At the v2-sregTM level, TaPd₇ (space group No. 12) shows a density of states within about 0.4 eV of the Fermi energy of 0.591 states/eV per atom.
At the HSE06 level, germanium at the cadmium position in CdO (space group No. 225) (site fraction 1/16) shows a substitution energy E_sub of 0.24 eV.
At the r2SCAN level, MgCd₂S₂Te (space group No. 8) shows a polycrystalline shear modulus in the Voigt-Reuss-Hill approximation of 16.69 GPa, an E_VRH of 45.26 GPa, a Poisson's ratio (Voigt–Reuss–Hill average) of 0.356, a longitudinal wave velocity of the polycrystalline aggregate of 4.108 km s⁻¹, a shear sound speed (polycrystalline) of 1.942 km s⁻¹ and an elastic Debye temperature θD of 215.4 K.
According to r2SCAN, the (101̄0) surface of Pd₆SnSb₂ (space group No. 189) (d_slab = 12.9 Å) has a density of states within about 0.2 eV of the Fermi energy of 0.370 states/eV per atom.
According to PET-OMat-S (machine-learned potential), the (110) surface of Ba4Mg5Y (space group P4/mmm) (5.8 Å film) has a surface formation energy of 0.35 J/m^2.
At the PBEsol level, the (101̄0) surface of La₆AlTe₂ (space group No. 189) (d_slab = 22.4 Å) shows a density of states within about 0.2 eV of the Fermi energy of 1.321 states/eV per atom.
At the r2SCAN level, the (101) surface of CoGe₂ (space group No. 140) (d_slab = 7.5 Å) shows a surface formation energy of 0.97 J/m^2.
At the HSEsol+SOC level, ordered In₀.₂₅Ga₀.₇₅P₀.₂₅As₀.₇₅ (space group No. 160) shows a computed minimum vertical band gap of 0.620 eV.